Simulation summary

## tetragonal titanium trialuminide (space group I4/mmm, No. 139), I bound to the Ti vacancy, 3 Ti and 9 Al around I, with one Al hop giving V_Al + Al_Ti
DFT-r2SCAN results
minimum I-Ti distance: 2.80 Å
minimum I-Al distance: 2.83 Å
off-centre distance of iodine from the closest ideal aluminum site (vacated): 0.10 Å